{"formula": "PtNiAl2", "sg": "Pmn2_1", "case": "-3% biaxial strain in (100), no Poisson relaxation", "xc": "GGA-PBEsol", "density of states within about 0.2 eV of the Fermi level [states/eV per atom]": 0.327, "energy relative to the unstrained cell [meV/atom]": 26.92, "mean in-plane stress, positive in tension [GPa]": -11.22}
{"formula": "NaBaZrBiO6", "sg": "F-43m", "xc": "GGA-PBE", "volume [Å³/atom]": 15}
{"formula": "InGaSeTe", "sg": "R3m", "case": "biaxially strained by +1.5% in the (0001) plane", "xc": "LDA", "volume [Å³/atom]": 29}
{"formula": "CaFeV3O10", "sg": "P-1", "xc": "PBE+U", "volume [Å³/atom]": 13}
{"formula": "PbMgS2", "sg": "R-3m", "xc": "LDA", "formation energy [eV/atom]": -1.1}
{"formula": "TaWSe4", "case": "2D sheet", "xc": "r²SCAN", "work function [eV]": 5.4}
{"formula": "PdSeS", "sg": "P21/c", "case": "-2% uniaxial strain along [001]", "xc": "rev-vdW-DF2", "longest distance from S to its first shell of neighbours [Å]": 2.365, "mean transverse strain [%]": 1.384}
{"formula": "HfSSe", "case": "2D sheet, uniaxially strained by -0.8% along a shortest lattice vector", "xc": "LDA", "ionization energy [eV]": 5.8}
{"formula": "GaHF", "sg": "F-43m", "case": "pressure: 12 GPa", "xc": "LDA", "volume [Å³/atom]": 10}
{"formula": "Pd3Au3Sn2", "sg": "R-3m", "xc": "PET-OMat-S (machine-learned potential)", "remark": "without LO-TO splitting", "highest zone-center phonon frequency [cm-1]": 170}
{"formula": "CoAg", "sg": "Fdd2", "xc": "GGA-PBEsol", "remark": "doubtful: it includes the strain energy of another functional's geometry", "formation energy [eV/atom]": 0.4}
{"formula": "hafnium oxide", "sg": "C2/m", "case": "biaxially strained by +0.8% in the (100) plane", "expt.": "unstrained HfO2 (phase not stated): smallest direct gap = 5.9 eV", "xc": "HSE06@PBE", "calculated smallest direct gap [eV]": 7.066}